Computed values

We ran GGA-PBE on GeScGaS<sub>4</sub> [I-4m2] and found that its formation enthalpy is -0.79 eV per atom. We ran rSCAN on PdMoTe<sub>4</sub> [P2/m] (remark: doubtful: it includes the strain energy of another functional's geometry) and found that its formation enthalpy is -0.13 eV per atom. When CoPt<sub>2</sub>NiAl<sub>4</sub> [Pm] is calculated with GGA-PBEsol, the formation enthalpy is -0.78 eV per atom. When InGaAl2S6 [P-3m1] is calculated with LDA, the formation enthalpy is -0.90 eV per atom. When BaEu2Ir4Si16 [I4/mmm] is calculated with PBE+U, the formation enthalpy is -0.42 eV per atom. When potassium thioantimonate [I-43m] is calculated with LAK, the formation enthalpy is -1.13 eV per atom. We ran GGA-PBEsol on dicobalt boride [I4/mcm] and found that its formation enthalpy is -0.31 eV per atom. We ran PBE+SOC on SnGe<sub>4</sub>Te<sub>5</sub> [I4/mmm] (remark: doubtful: it includes the strain energy of another functional's geometry) and found that its formation enthalpy is -0.11 eV per atom. When Sn7C [Cm] is calculated with MACE-MPA-0 (machine-learned potential), the formation enthalpy is 0.35 eV per atom. When ZrMoN2 [C2/m] is calculated with GGA-PBEsol, the formation enthalpy is -1.10 eV per atom. We ran PET-OMat-S (machine-learned potential) on HfZrNi<sub>2</sub>Al<sub>2</sub> [Amm2] and found that its formation enthalpy is -0.65 eV per atom. When Mg2Sb [I4/mmm] is calculated with vdW-DF2, the formation enthalpy is -0.20 eV per atom. When Pb<sub>5</sub>C<sub>4</sub>Ge [P3m1] is calculated with r2SCAN+rVV10, the formation enthalpy is 1.24 eV per atom. We ran revPBE on Nb<sub>4</sub>C<sub>3</sub>Al MAX phase (remark: doubtful: it includes the strain energy of another functional's geometry) and found that its formation enthalpy is -0.63 eV per atom. When MoReS<sub>2</sub>Se<sub>2</sub> [P3m1] is calculated with MACE-MPA-0 (machine-learned potential) (remark: doubtful: it includes the strain energy of another functional's geometry), the formation enthalpy is -0.46 eV per atom. We ran r2SCAN+rVV10 on PtPdGeSi [Pmn21] (remark: doubtful: it includes the strain energy of another functional's geometry) and found that its formation enthalpy is -0.55 eV per atom.